formula  system  functional  remark  anisotropic hyperfine constant b of ⁹³Nb (A∥ = a + 2b) [MHz]
m-HfO₂  complex formed by S incorporated on the O sublattice and Nb incorporated on the Hf sublattice (SO–NbHf), charge -1, spin 1, on the O site with 3 Hf at a mean 2.08 Å, about C1 symmetry, nucleus: Nb with 6 O at 2.16 to 2.25 Å and 1 S at 2.34 Å, part of the defect and with the most spin  PBEsol on HSE06 geometries  transition-metal guests' couplings missed their lab check; the orbital term is left out, and may be large  23.5